First-principles data

[r²SCAN] NbGeC2 [P3m1], Ta substituting for Nb (site 2 of 4), 8.33% Ta: unit cell dimension a = 3.301 Å, lattice parameter c = 22.29 Å, ⟨d⟩ from the doped site to its 4 NNs = 2.064 Å, per-atom volume change ΔV/V0 = -0.033 %
[r²SCAN] Ti4Si2CN [P-3m1]: unit cell dimension a = 3.011 Å, lattice parameter c = 12.79 Å
[GGA-PBEsol] HCdOF, (010) surface slab, film thickness ~11 Å, plane indexed on the ordered lattice: unit cell dimension a = 3.451 Å, b lattice parameter = 4.788 Å, separation of the outermost nuclei along the surface normal = 9.603 Å
[GGA-PBEsol] Fe2BaB2O7 [No. 155], ruthenium-on-iron substitution (Ru_Fe), 1 in every 6 substituted (remark: not the ground state): unit cell dimension a = 5.125 Å, lattice parameter c = 25.48 Å, ⟨d⟩ from the doped site to its 4 NNs = 1.923 Å, per-atom volume change ΔV/V0 = -1.107 %
[HSE] RbNbAsO5Cl [P4/nmm], Zr substituting for Nb, 1 in 4: unit cell dimension a = 6.718 Å, lattice parameter c = 7.770 Å, mean nearest-neighbor distance dNN of the dopant site = 1.841 Å, per-atom volume change ΔV/V0 = -0.572 %
[HSE] RbO2Cl [No. 63]: unit cell dimension a = 6.364 Å, b lattice parameter = 6.668 Å, lattice parameter c = 7.906 Å, ρ = 3.028 g cm⁻³, average nearest-neighbor distance = 1.911 Å, Cl–neighbour distance averaged over the 2 closest atoms = 1.553 Å
[GGA-PBEsol] Ni2PtCo3Fe6 [No. 123], palladium-on-nickel substitution (Pd_Ni), 25% Pd doping: unit cell dimension a = 2.653 Å, lattice parameter c = 19.74 Å, ⟨d⟩ from the doped site to its 12 NNs = 2.605 Å, per-atom volume change ΔV/V0 = 1.678 %
[r²SCAN] Mn2W [No. 194], magnesium-on-manganese substitution (Mg_Mn) (site 1 of 2), 1 in every 24 substituted: unit cell dimension a = 4.685 Å, lattice parameter c = 7.744 Å, ⟨d⟩ from the doped site to its 6 NNs = 2.459 Å, per-atom volume change ΔV/V0 = 1.143 %
[r²SCAN] CsGeO6I [P312]: unit cell dimension a = 5.042 Å, lattice parameter c = 6.881 Å
[r²SCAN] Zr5K4O12 [No. 164], barium-on-potassium substitution (Ba_K) (site 2 of 2), 1 in every 8 substituted: unit cell dimension a = 5.835 Å, lattice parameter c = 10.46 Å, ⟨d⟩ from the doped site to its 9 NNs = 2.939 Å, per-atom volume change ΔV/V0 = 0.145 %
[r2SCAN+D3(BJ)] tetradymite-type Bi2Se2Te, phosphorus-on-selenium substitution (P_Se), 1 in every 14 substituted: unit cell dimension a = 4.220 Å, lattice parameter c = 29.68 Å, ⟨d⟩ from the doped site to its 3 NNs = 2.734 Å, per-atom volume change ΔV/V0 = -1.653 %
[GGA-PBEsol] Zn8Se3Te5 [No. 8]: unit cell dimension a = 28.34 Å, b lattice parameter = 4.172 Å, lattice parameter c = 7.219 Å
[r²SCAN] indium trichloride, titanium-on-indium substitution (Ti_In) in a sheet, 1 in every 8 substituted: unit cell dimension a = 6.453 Å, separation of the outermost nuclei along the surface normal = 2.903 Å, ⟨d⟩ from the doped site to its 6 NNs = 2.436 Å, ΔA_atom/A_atom = -0.429 %
[r²SCAN] Cs3CdH5 [I4/mcm], Cu substituting for Cd, 1 in 4: unit cell dimension a = 8.329 Å, lattice parameter c = 12.64 Å, ⟨d⟩ from the doped site to its 4 NNs = 1.617 Å, per-atom volume change ΔV/V0 = -1.590 %
[r²SCAN] Cr2ScRbO8 [No. 12], sulfur-on-oxygen substitution (S_O) (site 1 of 3), 1 in every 24 substituted: unit cell dimension a = 9.350 Å, b lattice parameter = 5.593 Å, lattice parameter c = 8.043 Å, mean nearest-neighbor distance dNN of the dopant site = 2.040 Å, per-atom volume change ΔV/V0 = 2.540 %
[r²SCAN] cubic barium titanium oxide [No. 221]: unit cell dimension a = 3.994 Å, ρ = 6.078 g cm⁻³, average nearest-neighbor distance = 2.162 Å, Ti–neighbour distance averaged over the 6 closest atoms = 1.997 Å [measured: a = 4.009 Å (cubic perovskite, above the Curie point), density 6.02 g/cm³ (cubic)]